First-principles data

According to ωB97M-V//ωB97X-D3(BJ), the gas-phase dissociation Mn(OH)(Me-amd)⁻ → Mn(Me-amd)⁻ + OH (Me-amd: N,N'-dimethylacetamidinato) (remark: not checked against measurements; spin-contaminated) has a dissociation energy at 0 K of 4.14 eV.
According to r²SCAN ΔSCF on r²SCAN+rVV10 geometries, an N atom (in Cl4H3N2Si2; bonded to 2 H and N; donating an H bond to N) of the adsorbed product of the step N-Si(SiCl3)Cl2* + N2H4 → N-Si(SiCl3)Cl(NHNH2)* + HCl (earlier: Si2Cl6 binds at N-H and loses Cl as HCl; SiCl3 = trichlorosilyl) on β-Si3N4(0001) surface with 6.0 NH2 and 6.0 NH groups per nm² (surface coverage 0.67 nm⁻²) (remark: not checked against measurements; the product may have lower forms) has a core-level N 1s binding-energy shift (relative to N bonded to 2 H and N in gaseous N2H4) of -1.66 eV, an initial-state part of the N 1s shift (relative to N bonded to 2 H and N in gaseous N2H4) of 0.06 eV and a final-state (screening) part of the N 1s shift (relative to N bonded to 2 H and N in gaseous N2H4) of -1.72 eV.
According to r²SCAN+rVV10, vacancy-compensated Ca-doped Pca2₁ ZrO2, Ca on 6.25% of cation sites and vacancies on 3.12% of O sites (0% biaxially strained (111) film, disorder represented by a single Zr30Ca2O62 SQS, concerted polarization flip via Pbcm as the oxygens pass between cations from one side of their plane to the other) (remark: this method missed its lab check; the polar phase is strongly distorted; real films switch at far lower fields) has an intrinsic coercive field from the path's steepest slope (forward) of 14.1 MV/cm and an intrinsic coercive field from the path's steepest slope (backward) of 18.6 MV/cm.
According to LDA, a bilayer of ZrSSe (S-Zr-Se from the bottom) on ZrSSe (Se-Zr-S from the bottom) in AcB CbA stacking (sites lettered from the bottom, anions in capitals) (remark: not checked against measurements) has a valence band maximum relative to the vacuum above of -5.912 eV and a conduction band minimum relative to the vacuum above of -5.665 eV.
According to LAK on r²SCAN geometries, an O atom (bonded to 1 In and 2 Zn; 2.95 Å from the defect) at an O vacancy holding one H (charge +1; as H on metal; the missing O was bonded to 1 In and 3 Zn; nearest metals Zn at 2.0 Å, Zn at 2.1 Å, In at 2.4 Å, Zn at 2.8 Å and Zn at 3.4 Å) in indium zinc oxide (amorphous, 1 In per 3 Zn) (remark: such values missed their lab check; a learned potential made the glass; the sign means little, as η is near 1) has a quadrupole coupling C_Q of ¹⁷O of -3.43 MHz.
At the LDA level, wurtzite AlN with Ca on 25% of the cation sites and Ge on 25% of the cation sites (stress-free, one quasi-random Al24Ca12Ge12N48 cell, uniform polarization reversal through the layered hexagonal structure) (remark: not checked against measurements) shows a switching barrier of 245.4 meV per formula unit, an energy of the reversed state relative to the start, with the dopants left in place of 6.3 meV per formula unit and a spontaneous polarization (half the charge switched along c) of 120.2 μC/cm².
According to RPBE, an isolated Bi atom adsorbed at the B-type ledge of Zn(0001) (triangular microfacet geometry) (remark: the same calculation in r2SCAN+rVV10 missed its lab check on metal adatoms; the adatom is metastable, as it's lower once it enters or rearranges the surface) has an adsorption energy at the step's foot, from the free atom (negative if bound) of -2.173 eV.
At the LAK with a full core hole on r²SCAN geometries level, an O atom (neighbours Ga at 1.82 Å (which has 4 O), In at 2.17 Å (5 O), Ga at 2.17 Å (5 O), In at 2.29 Å (6 O)) in indium gallium oxide (amorphous, 1 In per 2 Ga) (quenched sample no. 6, free of defects, convolved with a 1 eV broadening function, energies calibrated on the observed peak of ZnO) (remark: not checked against measurements; a learned potential made the glass) shows a peak cross-section of the O K-edge absorption (1st of 2 peaks) of 1.11 Mb and a peak cross-section of the O K-edge absorption (2nd of 2 peaks) of 0.89 Mb.